Calculated properties

crystal & symmetry & case & theory & remark & isotropic ⁶⁹Ga hyperfine coupling a [MHz] & axial ⁶⁹Ga hyperfine coupling b (A∥ = a + 2b) [MHz] \\
\hline
wurtzite GaN & P63mc & Mn on Ga's site next to Zn on Ga's site, charge 0, spin 3/2, about Cs symmetry, nucleus: Ga with 4 N at 1.94 to 1.95 Å, 3.22 Å from the atom with the most spin, mean of 2 alike & HSE06 & the isotropic part lacks core polarization & 18.6 & 1.58 \\
β-gallium oxide & - & Zn$_\text{Ga}$–Hf$_\text{Ga}$ center, charge +1, spin 1/2, on the Ga site with 4 O at a mean 1.84 Å and the Ga site with 6 O at a mean 2.00 Å, about C1 symmetry, nucleus: Ga with 6 O at 1.92 to 2.06 Å, 2.02 Å from the atom with the most spin & DD-PBE0 on HSE06 geometries & the isotropic part lacks core polarization & -48.4 & -0.14 \\